Relaxed structures from a DFT study of CH3 adsorbed on Ir(211) precovered with 1.8 CH2CHCH2 per nm²

They can include metastable forms and reference structures, such as a clean host or a free molecule. Learned potentials proposed many of the starting structures, and made any amorphous part.

A slab (C7H13Ir72), relaxed in rev-vdW-DF2 with the first 36 atoms held:
92
Lattice="10.5678 0 0 -2.1136 10.3543 0 0 0 25" pbc="T T F"
Ir 9.511 0.863 6
Ir 7.397 2.589 6
Ir 5.284 4.314 6
Ir 3.17 6.04 6
Ir 1.057 7.766 6
Ir -1.057 9.492 6
Ir 3.523 0 6.788
Ir 1.409 1.726 6.788
Ir -0.705 3.451 6.788
Ir 7.75 5.177 6.788
Ir 5.636 6.903 6.788
Ir 3.523 8.629 6.788
Ir 5.988 0.863 7.575
Ir 3.875 2.589 7.575
Ir 1.761 4.314 7.575
Ir -0.352 6.04 7.575
Ir 8.102 7.766 7.575
Ir 5.988 9.492 7.575
Ir 0 0 8.363
Ir 8.454 1.726 8.363
Ir 6.341 3.451 8.363
Ir 4.227 5.177 8.363
Ir 2.114 6.903 8.363
Ir 0 8.629 8.363
Ir 2.466 0.863 9.151
Ir 0.352 2.589 9.151
Ir 8.806 4.314 9.151
Ir 6.693 6.04 9.151
Ir 4.579 7.766 9.151
Ir 2.466 9.492 9.151
Ir 7.045 0 9.938
Ir 4.932 1.726 9.938
Ir 2.818 3.451 9.938
Ir 0.705 5.177 9.938
Ir -1.409 6.903 9.938
Ir 7.045 8.629 9.938
Ir 9.492 0.841 10.716
Ir 7.38 2.568 10.715
Ir 5.272 4.295 10.713
Ir 3.157 6.019 10.719
Ir 1.041 7.741 10.712
Ir -1.073 9.468 10.708
Ir 1.393 1.707 11.459
Ir 9.852 3.428 11.462
Ir 7.743 5.164 11.457
Ir 5.622 6.882 11.462
Ir 3.511 8.611 11.457
Ir 1.394 10.33 11.456
Ir 5.996 0.873 12.317
Ir 3.877 2.607 12.27
Ir 1.76 4.338 12.297
Ir -0.33 6.04 12.273
Ir 8.105 7.795 12.3
Ir 5.99 9.51 12.284
Ir 0.006 0.003 13.118
Ir 8.467 1.738 13.125
Ir 6.364 3.478 13.123
Ir 4.236 5.186 13.131
Ir 2.123 6.915 13.126
Ir 0.009 8.628 13.121
Ir 2.441 0.816 13.763
Ir 0.354 2.559 13.774
Ir 8.807 4.295 13.774
Ir 6.7 6.025 13.781
Ir 4.563 7.75 13.771
Ir 2.452 9.463 13.772
Ir 4.887 1.68 14.518
Ir 2.788 3.331 14.531
Ir 9.123 6.811 14.536
Ir 0.703 5.125 14.586
Ir 7.004 8.551 14.554
Ir 4.858 10.322 14.572
C 3.877 2.919 16.279
H 8.3 1.447 16.401
H 4.72 2.1 16.363
C 0.606 6.388 16.431
H 1.533 6.971 16.387
H 8.093 10.13 16.435
C 7.575 0.629 16.488
C -0.653 7.146 16.453
C 7.384 9.293 16.48
H 4.378 3.828 16.642
H -0.52 8.227 16.593
C 5.983 9.647 16.61
C 0.692 4.997 16.738
H 3.153 2.517 17.006
H 5.324 8.888 17.04
H 6.702 0.868 17.1
H -0.203 4.476 17.093
H 1.634 4.607 17.125
H 9.16 6.732 17.142
H 7.718 8.472 17.122

A slab (C7H13Ir72), relaxed in rev-vdW-DF2 with the first 36 atoms held:
92
Lattice="10.5678 0 0 -2.1136 10.3543 0 0 0 25" pbc="T T F"
Ir 9.511 0.863 6
Ir 7.397 2.589 6
Ir 5.284 4.314 6
Ir 3.17 6.04 6
Ir 1.057 7.766 6
Ir -1.057 9.492 6
Ir 3.523 0 6.788
Ir 1.409 1.726 6.788
Ir -0.705 3.451 6.788
Ir 7.75 5.177 6.788
Ir 5.636 6.903 6.788
Ir 3.523 8.629 6.788
Ir 5.988 0.863 7.575
Ir 3.875 2.589 7.575
Ir 1.761 4.314 7.575
Ir -0.352 6.04 7.575
Ir 8.102 7.766 7.575
Ir 5.988 9.492 7.575
Ir 0 0 8.363
Ir 8.454 1.726 8.363
Ir 6.341 3.451 8.363
Ir 4.227 5.177 8.363
Ir 2.114 6.903 8.363
Ir 0 8.629 8.363
Ir 2.466 0.863 9.151
Ir 0.352 2.589 9.151
Ir 8.806 4.314 9.151
Ir 6.693 6.04 9.151
Ir 4.579 7.766 9.151
Ir 2.466 9.492 9.151
Ir 7.045 0 9.938
Ir 4.932 1.726 9.938
Ir 2.818 3.451 9.938
Ir 0.705 5.177 9.938
Ir -1.409 6.903 9.938
Ir 7.045 8.629 9.938
Ir 9.495 0.843 10.716
Ir 7.381 2.57 10.711
Ir 5.27 4.293 10.713
Ir 3.153 6.016 10.725
Ir 1.041 7.743 10.714
Ir -1.073 9.47 10.711
Ir 1.393 1.706 11.461
Ir 9.851 3.429 11.463
Ir 7.739 5.162 11.454
Ir 5.619 6.879 11.459
Ir 3.51 8.608 11.456
Ir 1.394 10.331 11.456
Ir 6.013 0.857 12.279
Ir 3.882 2.608 12.265
Ir 1.755 4.336 12.309
Ir -0.337 6.045 12.272
Ir 8.106 7.796 12.296
Ir 5.997 9.501 12.279
Ir 0.006 0.004 13.12
Ir 8.46 1.735 13.118
Ir 6.356 3.468 13.134
Ir 4.231 5.177 13.129
Ir 2.119 6.916 13.135
Ir 0.01 8.634 13.117
Ir 2.458 0.849 13.779
Ir 0.353 2.559 13.782
Ir 8.792 4.289 13.768
Ir 6.691 6.024 13.78
Ir 4.561 7.745 13.768
Ir 2.454 9.472 13.773
Ir 4.88 1.65 14.482
Ir 2.798 3.347 14.543
Ir 9.109 6.816 14.53
Ir 6.991 8.548 14.55
Ir 0.658 5.126 14.586
Ir 4.861 10.329 14.566
H 8.302 1.507 16.362
H 4.728 3.628 16.445
C 3.652 3.857 16.381
C -0.663 7.167 16.44
H 8.04 10.129 16.445
C 7.554 0.712 16.47
H 3.522 4.939 16.541
C 0.523 6.292 16.479
H -0.436 8.236 16.546
C 7.307 9.312 16.48
H 1.504 6.775 16.556
C 5.915 9.717 16.611
C 0.42 4.89 16.717
H -0.562 4.472 16.958
H 6.675 0.995 17.055
H 9.105 6.85 17.13
H 7.611 8.49 17.136
H 5.232 8.985 17.05
H 3.116 3.281 17.154
H 1.263 4.362 17.16

A slab (C7H13Ir72), relaxed in rev-vdW-DF2 with the first 36 atoms held:
92
Lattice="10.5678 0 0 -2.1136 10.3543 0 0 0 25" pbc="T T F"
Ir 9.511 0.863 6
Ir 7.397 2.589 6
Ir 5.284 4.314 6
Ir 3.17 6.04 6
Ir 1.057 7.766 6
Ir -1.057 9.492 6
Ir 3.523 0 6.788
Ir 1.409 1.726 6.788
Ir -0.705 3.451 6.788
Ir 7.75 5.177 6.788
Ir 5.636 6.903 6.788
Ir 3.523 8.629 6.788
Ir 5.988 0.863 7.575
Ir 3.875 2.589 7.575
Ir 1.761 4.314 7.575
Ir -0.352 6.04 7.575
Ir 8.102 7.766 7.575
Ir 5.988 9.492 7.575
Ir 0 0 8.363
Ir 8.454 1.726 8.363
Ir 6.341 3.451 8.363
Ir 4.227 5.177 8.363
Ir 2.114 6.903 8.363
Ir 0 8.629 8.363
Ir 2.466 0.863 9.151
Ir 0.352 2.589 9.151
Ir 8.806 4.314 9.151
Ir 6.693 6.04 9.151
Ir 4.579 7.766 9.151
Ir 2.466 9.492 9.151
Ir 7.045 0 9.938
Ir 4.932 1.726 9.938
Ir 2.818 3.451 9.938
Ir 0.705 5.177 9.938
Ir -1.409 6.903 9.938
Ir 7.045 8.629 9.938
Ir 9.491 0.843 10.715
Ir 7.379 2.568 10.72
Ir 5.272 4.295 10.717
Ir 3.156 6.019 10.719
Ir 1.041 7.742 10.713
Ir -1.073 9.471 10.706
Ir 1.391 1.708 11.458
Ir 9.852 3.43 11.462
Ir 7.74 5.163 11.459
Ir 5.622 6.885 11.461
Ir 3.508 8.614 11.459
Ir 1.397 10.331 11.459
Ir 5.995 0.866 12.325
Ir 3.881 2.606 12.277
Ir 1.761 4.339 12.297
Ir -0.333 6.04 12.274
Ir 8.121 7.788 12.28
Ir 5.988 9.51 12.279
Ir 0.002 0 13.117
Ir 8.47 1.737 13.129
Ir 6.365 3.475 13.128
Ir 4.236 5.195 13.132
Ir 2.124 6.916 13.13
Ir 0.002 8.628 13.12
Ir 2.436 0.817 13.763
Ir 0.351 2.559 13.774
Ir 8.808 4.292 13.776
Ir 6.702 6.039 13.781
Ir 4.561 7.761 13.777
Ir 2.439 9.461 13.771
Ir 4.876 1.677 14.518
Ir 2.785 3.335 14.533
Ir 9.112 6.812 14.538
Ir 6.976 8.553 14.537
Ir 0.703 5.124 14.588
Ir 4.885 10.332 14.596
C 3.856 2.916 16.288
C 8.334 0.056 16.435
H 8.752 1.066 16.364
H 4.701 2.1 16.365
C 0.553 6.42 16.433
H 1.464 7.025 16.37
C -0.72 7.152 16.47
C 7.184 9.306 16.478
H -0.602 8.233 16.621
H 8.222 9.629 16.632
H 4.356 3.823 16.658
C 0.683 5.032 16.74
C 4.834 10.274 16.747
H 3.13 2.508 17.008
H -0.193 4.485 17.103
H 1.638 4.676 17.129
H 9.094 6.723 17.148
H 4.467 9.309 17.111
H 6.427 0.787 17.154
H 6.906 8.479 17.151

A slab (C7H13Ir72), relaxed in rev-vdW-DF2 with the first 36 atoms held:
92
Lattice="10.5678 0 0 -2.1136 10.3543 0 0 0 25" pbc="T T F"
Ir 9.511 0.863 6
Ir 7.397 2.589 6
Ir 5.284 4.314 6
Ir 3.17 6.04 6
Ir 1.057 7.766 6
Ir -1.057 9.492 6
Ir 3.523 0 6.788
Ir 1.409 1.726 6.788
Ir -0.705 3.451 6.788
Ir 7.75 5.177 6.788
Ir 5.636 6.903 6.788
Ir 3.523 8.629 6.788
Ir 5.988 0.863 7.575
Ir 3.875 2.589 7.575
Ir 1.761 4.314 7.575
Ir -0.352 6.04 7.575
Ir 8.102 7.766 7.575
Ir 5.988 9.492 7.575
Ir 0 0 8.363
Ir 8.454 1.726 8.363
Ir 6.341 3.451 8.363
Ir 4.227 5.177 8.363
Ir 2.114 6.903 8.363
Ir 0 8.629 8.363
Ir 2.466 0.863 9.151
Ir 0.352 2.589 9.151
Ir 8.806 4.314 9.151
Ir 6.693 6.04 9.151
Ir 4.579 7.766 9.151
Ir 2.466 9.492 9.151
Ir 7.045 0 9.938
Ir 4.932 1.726 9.938
Ir 2.818 3.451 9.938
Ir 0.705 5.177 9.938
Ir -1.409 6.903 9.938
Ir 7.045 8.629 9.938
Ir 9.491 0.843 10.715
Ir 7.379 2.568 10.72
Ir 5.272 4.295 10.717
Ir 3.156 6.019 10.719
Ir 1.041 7.742 10.713
Ir -1.073 9.471 10.706
Ir 1.391 1.708 11.458
Ir 9.852 3.431 11.462
Ir 7.74 5.163 11.459
Ir 5.622 6.884 11.46
Ir 3.508 8.614 11.459
Ir 1.396 10.331 11.459
Ir 5.995 0.867 12.325
Ir 3.881 2.606 12.277
Ir 1.76 4.339 12.296
Ir -0.334 6.04 12.275
Ir 8.121 7.788 12.28
Ir 5.987 9.51 12.278
Ir 0.002 0.001 13.117
Ir 8.47 1.738 13.13
Ir 6.365 3.475 13.128
Ir 4.236 5.195 13.131
Ir 2.123 6.915 13.13
Ir 0.001 8.628 13.12
Ir 2.436 0.818 13.764
Ir 0.351 2.56 13.774
Ir 8.808 4.293 13.776
Ir 6.701 6.04 13.781
Ir 4.561 7.76 13.776
Ir 2.438 9.461 13.771
Ir 4.876 1.678 14.518
Ir 2.784 3.335 14.533
Ir 9.109 6.814 14.539
Ir 6.974 8.555 14.536
Ir 0.705 5.123 14.589
Ir 4.885 10.328 14.596
C 3.858 2.92 16.287
H 1.427 7.067 16.35
C 8.301 0.066 16.442
H 8.689 1.09 16.398
H 4.705 2.107 16.364
C 0.532 6.44 16.431
C -0.754 7.144 16.484
C 7.183 9.34 16.465
H 8.214 9.693 16.6
H 4.358 3.829 16.654
C 0.704 5.057 16.739
H -0.662 8.225 16.653
C 4.806 10.232 16.747
H 3.134 2.513 17.01
H -0.153 4.489 17.117
H 1.673 4.732 17.121
H 6.941 8.51 17.147
H 4.469 9.248 17.087
H 6.365 0.718 17.165
H 9.067 6.685 17.151
